crystal & symmetry & theory & result \\
\hline
Se$_8$S & P2/c & HSE06 & calculated lowest direct bandgap 1.63 eV \\
KTlSe & Pbcm & r2SCAN+rVV10 & V/N 31 Å3/atom \\
Y3C2 & P-3m1 & r2SCAN & bulk modulus 57 GPa \\
NaWO$_3$ & Pm$\bar{3}$m & r2SCAN & bulk modulus 231 GPa \\